Simulation summary

At the HSE06 level, $\mathrm{Os_{Hf}}$ in baddeleyite-type hafnium dioxide (charge 0, spin 1, about C1 symmetry, nucleus: Hf with 7 O at 2.04 to 2.22 Å, 3.17 Å from the atom with the most spin) (remark: hardly checked against measurements for such a metal; the isotropic part lacks core polarization) shows an isotropic hyperfine coupling constant of ¹⁷⁷Hf of 11.4 MHz and a dipolar ¹⁷⁷Hf hyperfine coupling constant T (A∥ = a$_{iso}$ + 2T) of 0.47 MHz.